LaYIn2Se4 (P2/m) by hybrid DFT (HSE06) → ε_inf 7.98, refr. index 2.82, refractive index anisotropy (Δn) 0.175, reflectivity below the band gap 0.228, electronic polarizability volume 39.6 Å³ per formula unit
Li5CrCl8 (Cmmm) by r²SCAN+U and HSE06 → ε_inf 2.98, ionic contribution to the dielectric constant 5.22, refr. index 1.73, refractive index anisotropy (Δn) 0.039, reflectivity below the band gap 0.071, electronic polarizability volume 25.2 Å³ per formula unit
SnHPO4 (P21/c) by r²SCAN and r²SCAN+rVV10 → ε_inf 3.38, ionic contribution to the dielectric constant 18.6, refr. index 1.84, refractive index anisotropy (Δn) 0.069, reflectivity below the band gap 0.087, electronic polarizability volume 9.26 Å³ per formula unit
Ca2Co3O8 (P-1) by r²SCAN+U and HSE06 → ε_inf 5.90, ionic contribution to the dielectric constant 5.75, refr. index 2.43, refractive index anisotropy (Δn) 0.705, reflectivity below the band gap 0.174, electronic polarizability volume 21.3 Å³ per formula unit
Mg2InTaO6 (R3) by hybrid DFT (HSE06) → ε_inf 3.78, refr. index 1.95, refractive index anisotropy (Δn) 0.023, reflectivity below the band gap 0.103, electronic polarizability volume 12.9 Å³ per formula unit
Y2MoO6 (P42/mnm) by DFT (r2SCAN) → ε_inf 4.90, ionic contribution to the dielectric constant 28.3, refr. index 2.21, refractive index anisotropy (Δn) 0.078, reflectivity below the band gap 0.143, electronic polarizability volume 16.4 Å³ per formula unit
ZnPtF6 (R-3) by hybrid DFT (HSE06) → ε_inf 2.75, refr. index 1.66, refractive index anisotropy (Δn) 0.030, reflectivity below the band gap 0.061, electronic polarizability volume 8.66 Å³ per formula unit
Ca2CuO3 (Immm) by PBEsol+U → ε_inf 6.25, ionic contribution to the dielectric constant 9.58, refr. index 2.50, refractive index anisotropy (Δn) 1.079, reflectivity below the band gap 0.184, electronic polarizability volume 11.2 Å³ per formula unit
scheelite-type AgIO4 by DFT (r2SCAN) → ε_inf 5.07, ionic contribution to the dielectric constant 5.15, refr. index 2.25, refractive index anisotropy (Δn) 0.013, reflectivity below the band gap 0.148, electronic polarizability volume 11.7 Å³ per formula unit
Ag2Mg2TeO6 (C2/m) by DFT (r2SCAN) → ε_inf 3.65, ionic contribution to the dielectric constant 3.11, refr. index 1.91, refractive index anisotropy (Δn) 0.087, reflectivity below the band gap 0.098, electronic polarizability volume 17.0 Å³ per formula unit
BaHfS3 (Pnma) by hybrid DFT (HSE06) → ε_inf 5.95, refr. index 2.44, refractive index anisotropy (Δn) 0.181, reflectivity below the band gap 0.175, electronic polarizability volume 18.2 Å³ per formula unit
Ta3AsP6O24 (R3) by DFT (r2SCAN) → ε_inf 3.24, ionic contribution to the dielectric constant 14.6, refr. index 1.80, refractive index anisotropy (Δn) 0.027, reflectivity below the band gap 0.082, electronic polarizability volume 49.3 Å³ per formula unit